formula; space group; system; method; remark; result
AgNaSn2F6; R3; -; PBEsol; -; "lowest optical phonon at the zone centre (negative if imaginary) 62.72 cm⁻¹; mean electronic relative permittivity 3.593; long-wavelength refractive index (mean over directions) 1.896; birefringence (extraordinary less ordinary index) 0.099"
InGa5BAs7; R3m; +1.5% uniaxial strain along [0001]; r²SCAN; -; lowest optical phonon at the zone centre (negative if imaginary) 34.66 cm⁻¹
ordered Ge0.5Si2.5C; Amm2; at 1.5 GPa; GFN1-xTB (tight binding); -; lowest optical phonon at the zone centre (negative if imaginary) 61.58 cm⁻¹
ScZrW4; F-43m; -2.25% biaxial strain in the (111) plane; r²SCAN; -; lowest optical phonon at the zone centre (negative if imaginary) 133.9 cm⁻¹
KMg4SbBi2; P4/mmm; +1.6% uniaxial strain along [001]; WC; -; lowest optical phonon at the zone centre (negative if imaginary) 42.67 cm⁻¹
MnAgGa; P6_3/mmc; -; PBEsol; -; lowest optical phonon at the zone centre (negative if imaginary) 41.10 cm⁻¹
Ti2Bi; I4/mmm; +1% biaxial strain in the (100) plane; r²SCAN; -; lowest optical phonon at the zone centre (negative if imaginary) 70.69 cm⁻¹
LaRhH6; R-3m; -; PET-OMAD-S (machine-learned potential); doubtful: it relaxed to a cell whose proportions differ from the given one's by over 8%; lowest optical phonon at the zone centre (negative if imaginary) -114.2 cm⁻¹